First-principles data

Within r2SCAN, La3Ag7Si4 in C2/m is found to have a mean Bader atomic volume of lanthanum of 21.7 Å^3, a mean Bader atomic volume of silver of 20.2 Å^3 and a mean Bader atomic volume of silicon of 20.4 Å^3. MoFe2P12 in Pbcn was studied in r2SCAN, where its mean Bader atomic volume of molybdenum equals 13.5 Å^3, its mean Bader atomic volume of iron equals 9.9 Å^3 and its mean Bader atomic volume of phosphorus equals 15.3 Å^3. Within r2SCAN, KLiGa2H8 in R-3 is found to have a mean Bader atomic volume of potassium of 21.7 Å^3, a mean Bader atomic volume of lithium of 3.9 Å^3, a mean Bader atomic volume of gallium of 16.1 Å^3 and a mean Bader atomic volume of hydrogen of 12.1 Å^3. BaTi10S16 in P-1 was studied in r2SCAN, where its mean Bader atomic volume of barium equals 28.4 Å^3, its mean Bader atomic volume of titanium equals 9.3 Å^3 and its mean Bader atomic volume of sulfur equals 24.7 Å^3. Within r2SCAN+rVV10, CsLaCuCl5 in C2/c is found to have a mean Bader atomic volume of cesium of 38.9 Å^3, a mean Bader atomic volume of lanthanum of 20.9 Å^3, a mean Bader atomic volume of copper of 15.5 Å^3 and a mean Bader atomic volume of chlorine of 34.9 Å^3. Within r2SCAN, La2MoO6 in C2/c is found to have a mean Bader atomic volume of lanthanum of 18.3 Å^3, a mean Bader atomic volume of molybdenum of 9.6 Å^3 and a mean Bader atomic volume of oxygen of 14.5 Å^3. Within r2SCAN, In7Sn4Bi in C2/m is found to have a mean Bader atomic volume of indium of 25.7 Å^3, a mean Bader atomic volume of tin of 29.3 Å^3 and a mean Bader atomic volume of bismuth of 32.7 Å^3. AgP2Se6 in C2/c was studied in r2SCAN+rVV10, where its mean Bader atomic volume of silver equals 21.6 Å^3, its mean Bader atomic volume of phosphorus equals 15.3 Å^3 and its mean Bader atomic volume of selenium equals 29.4 Å^3. La2O2(SeO3) in Pc was studied in r2SCAN, where its mean Bader atomic volume of lanthanum equals 19.5 Å^3, its mean Bader atomic volume of selenium equals 18.3 Å^3 and its mean Bader atomic volume of oxygen equals 15.6 Å^3. Y3SnS6 in Cmc2_1 was studied in r2SCAN, where its mean Bader atomic volume of yttrium equals 14.7 Å^3, its mean Bader atomic volume of tin equals 20.7 Å^3 and its mean Bader atomic volume of sulfur equals 28.6 Å^3. CsScP2Se3S4 in C2 was studied in r2SCAN+rVV10, where its mean Bader atomic volume of cesium equals 38.0 Å^3, its mean Bader atomic volume of scandium equals 10.5 Å^3, its mean Bader atomic volume of phosphorus equals 12.1 Å^3, its mean Bader atomic volume of selenium equals 32.8 Å^3 and its mean Bader atomic volume of sulfur equals 32.1 Å^3. Within r2SCAN, Na2HfSi2O7 in P-1 is found to have a mean Bader atomic volume of sodium of 8.7 Å^3, a mean Bader atomic volume of hafnium of 9.9 Å^3, a mean Bader atomic volume of silicon of 2.8 Å^3 and a mean Bader atomic volume of oxygen of 16.4 Å^3. Ba3Mg3Al8 in Immm was studied in r2SCAN, where its mean Bader atomic volume of barium equals 27.4 Å^3, its mean Bader atomic volume of magnesium equals 15.0 Å^3 and its mean Bader atomic volume of aluminum equals 28.7 Å^3. Within r2SCAN, YAg3Al2 in Cmcm is found to have a mean Bader atomic volume of yttrium of 17.6 Å^3, a mean Bader atomic volume of silver of 24.9 Å^3 and a mean Bader atomic volume of aluminum of 12.0 Å^3. RbKFe2Cl8 in C2/m was studied in r2SCAN+U+rVV10, where its mean Bader atomic volume of rubidium equals 28.9 Å^3, its mean Bader atomic volume of potassium equals 22.3 Å^3, its mean Bader atomic volume of iron equals 11.1 Å^3 and its mean Bader atomic volume of chlorine equals 34.1 Å^3. Within r2SCAN, SrNiAl4Si2 in P4/mmm is found to have a mean Bader atomic volume of strontium of 17.6 Å^3, a mean Bader atomic volume of nickel of 30.8 Å^3, a mean Bader atomic volume of aluminum of 8.8 Å^3 and a mean Bader atomic volume of silicon of 28.9 Å^3. Within r2SCAN+U, ZrVO4 in P2_1/c is found to have a mean Bader atomic volume of zirconium of 10.0 Å^3, a mean Bader atomic volume of vanadium of 7.0 Å^3 and a mean Bader atomic volume of oxygen of 12.7 Å^3. C12H11Cl3N3Ru in P-1 was studied in r2SCAN+rVV10, where its mean Bader atomic volume of ruthenium equals 12.5 Å^3, its mean Bader atomic volume of carbon equals 10.4 Å^3, its mean Bader atomic volume of nitrogen equals 13.4 Å^3, its mean Bader atomic volume of hydrogen equals 6.1 Å^3 and its mean Bader atomic volume of chlorine equals 31.5 Å^3. Within r2SCAN, Mg5Ga2As6 in Pbam is found to have a mean Bader atomic volume of magnesium of 6.5 Å^3, a mean Bader atomic volume of gallium of 15.9 Å^3 and a mean Bader atomic volume of arsenic of 33.6 Å^3. RbTl2ScBr6 in R-3 was studied in r2SCAN+rVV10, where its mean Bader atomic volume of rubidium equals 28.7 Å^3, its mean Bader atomic volume of thallium equals 35.9 Å^3, its mean Bader atomic volume of scandium equals 10.3 Å^3 and its mean Bader atomic volume of bromine equals 39.5 Å^3. Within r2SCAN+rVV10, C11H15NO3 in P-1 is found to have a mean Bader atomic volume of carbon of 8.5 Å^3, a mean Bader atomic volume of hydrogen of 6.1 Å^3, a mean Bader atomic volume of oxygen of 15.7 Å^3 and a mean Bader atomic volume of nitrogen of 13.6 Å^3. LaCr2C2 in Fddd was studied in r2SCAN, where its mean Bader atomic volume of lanthanum equals 19.7 Å^3, its mean Bader atomic volume of chromium equals 10.1 Å^3 and its mean Bader atomic volume of carbon equals 13.3 Å^3. Within r2SCAN+U, CoGa2O4 in P4122 is found to have a mean Bader atomic volume of cobalt of 8.6 Å^3, a mean Bader atomic volume of gallium of 7.8 Å^3 and a mean Bader atomic volume of oxygen of 11.9 Å^3. Within r2SCAN, Ti4CrRu3 in P4/mmm is found to have a mean Bader atomic volume of titanium of 9.6 Å^3, a mean Bader atomic volume of chromium of 16.9 Å^3 and a mean Bader atomic volume of ruthenium of 20.0 Å^3.